DFT results

Calculations on an O atom (bonded to 1 Ga and 2 Zn; 3.93 Å from the defect) at interstitial H (charge +1; as a hydroxyl; nearest metals Zn at 2.3 Å, Zn at 2.3 Å, Zn at 2.5 Å, In at 2.6 Å and Ga at 2.9 Å) in InGaZnO4 in the amorphous state with LAK on r²SCAN geometries (remark: such values missed their lab check; a learned potential made the glass; the sign means little, as η is near 1) yield a C_Q (e²qQ/h) of ¹⁷O of -2.85 MHz.